MgCu<sub>4</sub>In in F-43m, cubic was studied in r2SCAN meta-GGA, where its bulk modulus B equals 114 GPa.
Within r2SCAN meta-GGA, Ca4IrO6 in R-3c is found to have a bulk modulus B of 121 GPa.
Within r2SCAN+rVV10, Cu2ZnSiSe4 in I-42m is found to have a bulk modulus B of 75 GPa.
Within r2SCAN meta-GGA, Fe<sub>6</sub>CoSi in P4/mmm, tetragonal is found to have a bulk modulus B of 182 GPa.
Pt<sub>3</sub>Ag<sub>5</sub> in R-3m, rhombohedral was studied in r2SCAN meta-GGA, where its bulk modulus B equals 159 GPa.
YTaRu<sub>2</sub> in Fm-3m, cubic was studied in r2SCAN meta-GGA, where its bulk modulus B equals 190 GPa.
Within r2SCAN meta-GGA, BaSr2MgSi2O8 in P-3m1 is found to have a bulk modulus B of 110 GPa.
CaAl<sub>2</sub>O<sub>4</sub> (monocalcium aluminate) in P2<sub>1</sub>/m, monoclinic was studied in r2SCAN meta-GGA, where its bulk modulus B equals 169 GPa.
Within r2SCAN+U, Y2V3O9 in P21 is found to have a bulk modulus B of 162 GPa.
Within r2SCAN meta-GGA, Ba4BiS2 in Cmcm is found to have a bulk modulus B of 31 GPa.
Within r2SCAN meta-GGA, BaSr<sub>2</sub>(PO<sub>4</sub>)<sub>2</sub> in R-3m, rhombohedral is found to have a bulk modulus B of 91 GPa.
Within r2SCAN+rVV10, Li<sub>3</sub>MgGe in R3m, rhombohedral is found to have a bulk modulus B of 34 GPa.